Calculated properties

Within r²SCAN, a Zn atom (bonded to 4 O; 3.67 Å from the defect) at an O vacancy (charge 0; the missing O was bonded to 2 In and 2 Zn; nearest metals Zn at 1.8 Å, In at 2.2 Å, In at 2.2 Å, Zn at 2.4 Å and Zn at 3.1 Å) in amorphous In-Zn oxide (In:Zn = 1:3) (remark: such values missed their lab check; a learned potential made the glass; it may ionize in a larger cell) is found to have a quadrupole coupling C_Q of ⁶⁷Zn of -19.1 MHz and a field-gradient asymmetry η of 0.31.

A Zn atom (bonded to 4 O at 1.95 to 2.06 Å) in amorphous In-Ga-Zn oxide (In:Ga:Zn = 1:2:1) (defect-free, quenched sample 8) was studied in r2SCAN with semicore states (remark: such values missed their lab check; a learned potential made the glass; the sign means little, as η is near 1), where its quadrupole coupling C_Q of ⁶⁷Zn equals -22.8 MHz.

A Zn atom (bonded to 4 O; 3.87 Å from the defect) at an O vacancy with one H 2.3 Å away (charge -1; as H on metal; the missing O was bonded to 1 In and 2 Ga; the metals nearest to the vacant site are Ga at 1.5 Å, Zn at 1.6 Å, Zn at 2.3 Å, Ga at 2.5 Å and Ga at 3.0 Å) in glassy InGaZnO4 was studied in HSE06 on r2SCAN geometries (remark: such values missed their lab check; a learned potential made the glass; metals trap two of the electrons, and in HSE06 such forms are almost never as stable as charge +1; the sign means little, as η is near 1), where its quadrupole coupling C_Q of ⁶⁷Zn equals 20.1 MHz.

A Zn atom (bonded to 4 O; 3.04 Å from the defect) at an O vacancy (charge +2; the missing O was bonded to 1 In and 3 Zn; nearest metals Zn at 2.2 Å, Zn at 2.2 Å, Zn at 2.3 Å, In at 2.4 Å and Zn at 3.0 Å) in a-In–Ga–Zn–O with cation ratio In:Ga:Zn = 1:3:6 was studied in HSE06 on r2SCAN geometries (remark: such values missed their lab check; a learned potential made the glass; includes a lasting rearrangement of the glass; the sign means little, as η is near 1), where its quadrupole coupling C_Q of ⁶⁷Zn equals 20.4 MHz.

A Zn atom (bonded to 4 O; 3.21 Å from the defect) at interstitial H (charge -1; as a hydroxyl; nearest metals Zn at 2.4 Å, Zn at 2.4 Å, Zn at 2.6 Å, Zn at 2.7 Å and Zn at 3.2 Å) in amorphous gallium-zinc oxide (1:1 Ga:Zn) was studied in r²SCAN (remark: such values missed their lab check; a learned potential made the glass; metals trap two of the electrons; includes a lasting rearrangement of the glass; the sign means little, as η is near 1), where its quadrupole coupling C_Q of ⁶⁷Zn equals -7.8 MHz and its field-gradient asymmetry η equals 0.93.

Within r²SCAN, a Zn atom (bonded to 4 O; 3.26 Å from the defect) at an O vacancy (charge +2; the missing O was bonded to 3 Ga; nearest metals Ga at 2.7 Å, Ga at 2.7 Å, Ga at 3.3 Å, Zn at 3.3 Å and Ga at 3.3 Å) in amorphous Ga-Zn oxide (Ga:Zn = 2:1) (remark: such values missed their lab check; a learned potential made the glass) is found to have a quadrupole coupling C_Q of ⁶⁷Zn of 39.5 MHz and a field-gradient asymmetry η of 0.21.

Within HSE06 on r2SCAN geometries, a Zn atom (bonded to 4 O; 3.78 Å from the defect) at an O vacancy with one H 2.5 Å away (charge -1; as H on metal; the missing O was bonded to 3 In and 1 Ga; the metals nearest to the vacant site are Ga at 1.6 Å, In at 2.1 Å, In at 2.2 Å, In at 2.4 Å and In at 3.6 Å) in amorphous In-Ga-Zn oxide (In:Ga:Zn = 10:1:1) (remark: such values missed their lab check; a learned potential made the glass; the structure isn't a minimum in HSE06; metals trap two of the electrons, and in HSE06 such forms are almost never as stable as charge +1) is found to have a quadrupole coupling C_Q of ⁶⁷Zn of 27.6 MHz.

A Zn atom (bonded to 3 O at 1.87 to 1.93 Å) in amorphous indium-zinc oxide (1:1 In:Zn) (defect-free, quenched sample 5) was studied in LAK on r2SCAN geometries (remark: such values missed their lab check; a learned potential made the glass), where its quadrupole coupling C_Q of ⁶⁷Zn equals 52.2 MHz.

Within r2SCAN with semicore states, a Zn atom (bonded to 4 O at 1.93 to 2.07 Å) in amorphous gallium-zinc oxide (5:1 Ga:Zn) (defect-free, quenched sample 4) (remark: such values missed their lab check; a learned potential made the glass) is found to have a quadrupole coupling C_Q of ⁶⁷Zn of 21.2 MHz.

Within HSE06 on r2SCAN geometries, a Zn atom (bonded to 4 O; 2.99 Å from the defect) at interstitial H (charge -1; as a hydroxyl; nearest metals Zn at 2.2 Å, In at 2.4 Å, Zn at 2.4 Å, Zn at 2.7 Å and Zn at 3.0 Å) in a-In–Ga–Zn–O with cation ratio In:Ga:Zn = 1:1:2 (remark: such values missed their lab check; a learned potential made the glass; it may ionize in a larger cell; metals trap two of the electrons, and in HSE06 such forms are almost never as stable as charge +1; the sign means little, as η is near 1) is found to have a quadrupole coupling C_Q of ⁶⁷Zn of -19.2 MHz.

Within r²SCAN, a Zn atom (bonded to 5 O; to 4 O without the defect; 3.26 Å from the defect) at interstitial H (charge -1; as H on metal; nearest metals In at 1.8 Å, In at 2.3 Å, Ga at 2.4 Å, Ga at 2.7 Å and Ga at 3.1 Å) in a-In–Ga–Zn–O with cation ratio In:Ga:Zn = 1:3:2 (remark: such values missed their lab check; a learned potential made the glass; usually not the lowest form at this charge; includes a lasting rearrangement of the glass) is found to have a quadrupole coupling C_Q of ⁶⁷Zn of 36.6 MHz and a field-gradient asymmetry η of 0.09.

A Zn atom (with a share of the trapped electrons; neighbours O at 1.94, 1.95 and 2.00 Å; nearest metal In at 2.61 Å; 3.31 Å from the defect) at interstitial H (charge -1; as a hydroxyl; nearest metals In at 2.5 Å, In at 2.6 Å, In at 2.8 Å, In at 2.9 Å and In at 3.3 Å) in amorphous indium-zinc oxide (1:2 In:Zn) was studied in HSE06 on r2SCAN geometries (remark: such values missed their lab check; a learned potential made the glass; metals trap two of the electrons, and in HSE06 such forms are almost never as stable as charge +1; includes a lasting rearrangement of the glass), where its quadrupole coupling C_Q of ⁶⁷Zn equals 11.5 MHz and its field-gradient asymmetry η equals 0.41.

A Zn atom (neighbours O at 1.87, 1.93 and 2.15 Å; H at 1.76 Å; nearest metal Zn at 2.58 Å; 1.76 Å from the defect) at an O vacancy holding one H (charge -1; as H on metal; the missing O was bonded to 4 Zn; nearest metals Zn at 1.9 Å, Zn at 1.9 Å, Zn at 2.0 Å, Zn at 2.5 Å and In at 3.0 Å) in amorphous indium-zinc oxide (1:5 In:Zn) was studied in r²SCAN (remark: such values missed their lab check; a learned potential made the glass; it may ionize in a larger cell; metals trap two of the electrons, and in HSE06 such forms are almost never as stable as charge +1), where its quadrupole coupling C_Q of ⁶⁷Zn equals -27.3 MHz and its field-gradient asymmetry η equals 0.78.

A Zn atom (bonded to 4 O; 3.96 Å from the defect) at interstitial H (charge -1; as a hydroxyl; nearest metals Zn at 2.2 Å, Zn at 2.4 Å, Zn at 2.4 Å, Zn at 2.5 Å and Zn at 2.6 Å) in amorphous Ga-Zn oxide (Ga:Zn = 1:2) was studied in LAK on r2SCAN geometries (remark: such values missed their lab check; a learned potential made the glass; metals trap two of the electrons, and in HSE06 such forms are almost never as stable as charge +1; includes a lasting rearrangement of the glass), where its quadrupole coupling C_Q of ⁶⁷Zn equals 27.5 MHz.

Within LAK on r2SCAN geometries, a Zn atom (bonded to 4 O at 1.95 to 2.00 Å) in amorphous In-Ga-Zn oxide (In:Ga:Zn = 3:1:1) (defect-free, quenched sample 6) (remark: such values missed their lab check; a learned potential made the glass) is found to have a quadrupole coupling C_Q of ⁶⁷Zn of -15.8 MHz.

A Zn atom (bonded to 4 O; 3.32 Å from the defect) at an O vacancy (charge +2; the missing O was bonded to 3 In; nearest metals In at 2.2 Å, In at 2.4 Å, In at 2.7 Å, Ga at 2.8 Å and Zn at 3.3 Å) in a-In–Ga–Zn–O with cation ratio In:Ga:Zn = 2:3:1 was studied in r²SCAN (remark: such values missed their lab check; a learned potential made the glass; the sign means little, as η is near 1), where its quadrupole coupling C_Q of ⁶⁷Zn equals 23.2 MHz and its field-gradient asymmetry η equals 0.90.